Simulation summary

Zr2Ti4MoN7(001) slab in C2/m, #12, 13.5 Å slab | HSE | electronic density of states near the Fermi level (within about 0.2 eV): 0.376 states/eV per atom
PtAg3Zn4, (110) film, about 8 Å thick, with Au for the outermost Ag | GGA-PBEsol (remark: doubtful) | electronic density of states near the Fermi level (within about 0.2 eV): 0.306 states/eV per atom
Y2ScTe2(101) slab in P4/mbm, #127, 12.4 Å slab | BEEF-vdW | electronic density of states near the Fermi level (within about 0.2 eV): 1.091 states/eV per atom
BaGeAs, (11-20) film, about 9 Å thick | MS1 | electronic density of states near the Fermi level (within about 0.2 eV): 0.372 states/eV per atom
La2IrPd(110) slab in Fm-3m, #225, 10.1 Å slab | GGA-PBEsol (remark: doubtful) | electronic density of states near the Fermi level (within about 0.2 eV): 0.602 states/eV per atom
CoAu5, slab model of the (101) surface, parent-cubic {331} orientation, with a thickness of about 11 Å | HSE12 | electronic density of states near the Fermi level (within about 0.2 eV): 0.248 states/eV per atom | DOS spin polarization near EF: -3.07 % | highest spin moment of any atom: 2.476 μB
Sc2IrAl in P4/mmm, (110) surface, 4.7 Å film | BEEF-vdW | electronic density of states near the Fermi level (within about 0.2 eV): 0.950 states/eV per atom
BiSb3Te6 in Imm2, #44 | SCAN+rVV10 | electronic density of states near the Fermi level (within about 0.2 eV): 0.645 states/eV per atom
Sc4Ag2CuAl(11-20) slab in R-3m, #166, 9.5 Å slab | r²SCAN | electronic density of states near the Fermi level (within about 0.2 eV): 0.746 states/eV per atom
Ga7Al3 in C2/m, (110) surface, 11.5 Å film | HSE | electronic density of states near the Fermi level (within about 0.2 eV): 0.306 states/eV per atom
Zr2BN(001) slab in Cmcm, #63, 6.4 Å slab | r2SCAN+SOC | electronic density of states near the Fermi level (within about 0.2 eV): 0.473 states/eV per atom
ScSeS(100) slab in P2_1, #4, 3.7 Å slab | HSE (remark: doubtful: the cell's symmetry or starting geometry may have kept it from a lower structure) | electronic density of states near the Fermi level (within about 0.2 eV): 0.148 states/eV per atom
RuCuAl4(101) slab in P4/mmm, #123, 13.4 Å slab | DFT-LDA (remark: doubtful: the k-mesh, or the interpolation on it, may be too coarse) | electronic density of states near the Fermi level (within about 0.2 eV): 0.494 states/eV per atom
MgZrSb2(10-10) slab in P-3m1, #164, 14.1 Å slab | r²SCAN | electronic density of states near the Fermi level (within about 0.2 eV): 0.296 states/eV per atom
LaY5Sb6 in C2/m, (010) surface, 13.1 Å film | r²SCAN | electronic density of states near the Fermi level (within about 0.2 eV): 0.223 states/eV per atom
Nb3W4Mo in P4mm | r²SCAN | electronic density of states near the Fermi level (within about 0.2 eV): 0.528 states/eV per atom
TbZn3(001) slab in Pnma, #62, 4.9 Å slab | GGA-PBEsol | electronic density of states near the Fermi level (within about 0.2 eV): 2.577 states/eV per atom | DOS spin polarization near EF: -64.83 % | highest spin moment of any atom: 5.753 μB
ScHfAg, slab model of the (001) surface, thickness ≈ 12 Å, indexed as {001} in the underlying tetragonal cell | GGA-PBEsol | electronic density of states near the Fermi level (within about 0.2 eV): 1.678 states/eV per atom
Sc3Hf2ZrN6(010) slab in C2/m, #12, 14.3 Å slab | TM | electronic density of states near the Fermi level (within about 0.2 eV): 0.375 states/eV per atom
Fe5Ni(010) slab in C2/m, #12, 14.6 Å slab | HSE (remark: not the ground state) | electronic density of states near the Fermi level (within about 0.2 eV): 0.328 states/eV per atom | DOS spin polarization near EF: -34.77 % | highest spin moment of any atom: 3.271 μB
Sc4NS(010) slab in C2/m, #12, 10.0 Å slab | BEEF-vdW | electronic density of states near the Fermi level (within about 0.2 eV): 1.043 states/eV per atom
CaP3 (calcium triphosphide), slab model of the (110) surface, t ≈ 11 Å, outermost P atoms replaced with As | rMS-RPBEl | electronic density of states near the Fermi level (within about 0.2 eV): 0.424 states/eV per atom
Hf2TaS4Se2 in C2/m, #12, 2D slab, 2-layer stack | HSE06+D3(BJ) | electronic density of states near the Fermi level (within about 0.2 eV): 0.262 states/eV per atom
MgYNiCu(110) slab in F-43m, #216, 6.9 Å slab | HSE | electronic density of states near the Fermi level (within about 0.2 eV): 0.547 states/eV per atom